| Formula | Case | Functional | Remark | Result |
|---|---|---|---|---|
| amorphous InGaZnO4 of low density (4.75 g/cm³) | O atom (bonded to 2 In and 2 Zn; 3.02 Å from the defect) at an O vacancy holding one H (charge +1; as H on metal; the missing O was bonded to 2 In, 1 Ga and 1 Zn; nearest metals Ga at 2.0 Å, In at 2.0 Å, In at 2.5 Å, Zn at 2.8 Å and Zn at 3.5 Å) | LAK on r2SCAN geometries | such values missed their lab check; a learned potential made the glass | C_Q (e²qQ/h) of ¹⁷O -1.89 MHz |
| AlMe2Cl adsorbed on α-cristobalite SiO2(101) with 4.9 NH2 per nm² | not dissociated, surface concentration 0.61E14 cm-2 | rev-vdW-DF2//r2SCAN+rVV10 | not checked against measurements; counts from the monomer, though the vapour can be largely dimers; the surface is metastable, as it has a lower form | E_ads (negative for stable adsorption) -1.62 eV |